Compound  Space group  Case  Method  Remark  Result
low quartz (silica)  -  carbon–vacancy defect pair (CSi–VO), total spin moment of 0 μB in the +2 charge state and 1 μB in the +1 charge state, with a metastable structure in the +2 charge state  r2SCAN  one charge is never the lowest (negative U); one vibration describes it poorly; such values missed their lab check  Huang–Rhys factor in charge state +2, starting from the geometry of charge state +1 58; effective phonon energy ħΩ in charge state +2, along the +2/+1 configuration coordinate 34 meV; Huang–Rhys factor in charge state +1, starting from the geometry of charge state +2 49; effective phonon energy ħΩ in charge state +1, along the +2/+1 configuration coordinate 50 meV
beta-Si3N4  P63/m  C on Si's site next to Ti on Si's site, net spin 1 μB at charge -1 and 0 μB at charge -2, in a metastable form at charge -2  HSE06  it has rearranged away from the named sites; a lower electronic state was found; one vibration describes it poorly; such values missed their lab check  Huang–Rhys factor in charge state -1, starting from the geometry of charge state -2 50; effective phonon energy ħΩ in charge state -1, along the -1/-2 configuration coordinate 35 meV; Huang–Rhys factor in charge state -2, starting from the geometry of charge state -1 39; effective phonon energy ħΩ in charge state -2, along the -1/-2 configuration coordinate 36 meV; full width at half maximum of the emission band at 0 K for hole capture at charge -2 0.55 eV
wurtzite beryllium oxide  No. 186  oxygen vacancy defect (VO), total spin moment of 1 μB in the -3 charge state and 0 μB in the -4 charge state, with a metastable structure in the -3 charge state  DD-r2SCAN  one charge is never the lowest (negative U); the same atoms are lower as another defect; an unsure charge correction; one vibration describes it poorly; such values missed their lab check  Huang–Rhys factor in charge state -3, starting from the geometry of charge state -4 24; effective phonon energy ħΩ in charge state -3, along the -3/-4 configuration coordinate 76 meV; Huang–Rhys factor in charge state -4, starting from the geometry of charge state -3 20; effective phonon energy ħΩ in charge state -4, along the -3/-4 configuration coordinate 62 meV
4H-silicon carbide  No. 186  nitrogen–oxygen defect pair (NC–OC), C h site and C k site, spin polarization 0 μB at q=+1, 1 μB at q=0, metastable atomic arrangement at q=+1  HISS  one charge is never the lowest (negative U); one vibration describes it poorly; such values missed their lab check  Huang–Rhys factor in charge state +1, starting from the geometry of charge state 0 24; effective phonon energy ħΩ in charge state +1, along the +1/0 configuration coordinate 45 meV; effective phonon energy ħΩ in charge state 0, along the +1/0 configuration coordinate 38 meV; full width at half maximum of the emission band at 0 K for hole capture at charge 0 0.37 eV
HfZrO4  Pc  Mg on Hf's site next to interstitial H, net spin 1 μB at charge -2 and 0 μB at charge -3  r2SCAN  one charge is never the lowest (negative U); the pair isn't bound at some charges; one vibration describes it poorly; such values missed their lab check  Huang–Rhys factor in charge state -2, starting from the geometry of charge state -3 26; effective phonon energy ħΩ in charge state -2, along the -2/-3 configuration coordinate 78 meV; effective phonon energy ħΩ in charge state -3, along the -2/-3 configuration coordinate 42 meV
hafnium silicate  No. 141  zinc-for-hafnium substitution (ZnHf), total spin moment of 0 μB in the 0 charge state and 1 μB in the -1 charge state, with a metastable structure in the -1 charge state  DD-r2SCAN  a lower electronic state was found; one charge is never the lowest (negative U); one vibration describes it poorly; such values missed their lab check  Huang–Rhys factor in charge state 0, starting from the geometry of charge state -1 32; effective phonon energy ħΩ in charge state 0, along the 0/-1 configuration coordinate 86 meV; Huang–Rhys factor in charge state -1, starting from the geometry of charge state 0 160; effective phonon energy ħΩ in charge state -1, along the 0/-1 configuration coordinate 31 meV; emission FWHM at 0 K for electron capture in charge state 0 1.15 eV
InGaZnO4  P2/m  vacancy of In next to interstitial H, with its cations ordered, on the In site with 6 O neighbours at a mean 2.19 Å, net spin 2 μB at charge +2 and 1 μB at charge +1  DD-r2SCAN  the same atoms are lower as another defect; one vibration describes it poorly; from an extrapolated curve; such values missed their lab check  Huang–Rhys factor in charge state +2, starting from the geometry of charge state +1 96
monoclinic HfO2  P21/c  interstitial H next to interstitial O, net spin 1 μB at charge -2 and 0 μB at charge -3, in a metastable form at charge -3  HISS  one charge is never the lowest (negative U); the pair isn't bound at some charges; one vibration describes it poorly; from an extrapolated curve; such values missed their lab check  Huang–Rhys factor in charge state -3, starting from the geometry of charge state -2 91
hexagonal lanthanum oxide  No. 164  tin-for-lanthanum substitution (SnLa), total spin moment of 0 μB in the -1 charge state and 1 μB in the -2 charge state, with a metastable structure in the -1 charge state  HISS  one charge is never the lowest (negative U); one vibration describes it poorly; such values missed their lab check  Huang–Rhys factor in charge state -1, starting from the geometry of charge state -2 81; effective phonon energy ħΩ in charge state -1, along the -1/-2 configuration coordinate 23 meV; effective phonon energy ħΩ in charge state -2, along the -1/-2 configuration coordinate 14 meV
C-type yttrium oxide  -  yttrium vacancy defect (VY), Y site surrounded by 6 O atoms averaging 2.28 Å away, m_tot(q = -1) = 0 μB, m_tot(q = -2) = 1 μB, q = -2 not in its ground-state configuration  DD-r2SCAN  one charge is never the lowest (negative U); a lower electronic state was found; one vibration describes it poorly; such values missed their lab check  Huang–Rhys factor in charge state -1, starting from the geometry of charge state -2 27; effective phonon energy ħΩ in charge state -1, along the -1/-2 configuration coordinate 112 meV; Huang–Rhys factor in charge state -2, starting from the geometry of charge state -1 110; effective phonon energy ħΩ in charge state -2, along the -1/-2 configuration coordinate 42 meV
sinoite (disilicon dinitride oxide)  -  oxygen antisite on the nitrogen site (ON), net magnetization 1 μB (q = -2), 0 μB (q = -3)  HSE06  one charge is never the lowest (negative U); one vibration describes it poorly; such values missed their lab check  Huang–Rhys factor in charge state -2, starting from the geometry of charge state -3 34; effective phonon energy ħΩ in charge state -2, along the -2/-3 configuration coordinate 48 meV; Huang–Rhys factor in charge state -3, starting from the geometry of charge state -2 41; effective phonon energy ħΩ in charge state -3, along the -2/-3 configuration coordinate 27 meV; full width at half maximum of the emission band at 0 K for hole capture at charge -3 0.52 eV
wurtzite zinc oxide  No. 186  tellurium-for-oxygen substitution (TeO), net magnetization 0 μB (q = +2), 1 μB (q = +1)  HSE06  a lower electronic state was found; one vibration describes it poorly; from an extrapolated curve; such values missed their lab check  Huang–Rhys factor in charge state +1, starting from the geometry of charge state +2 62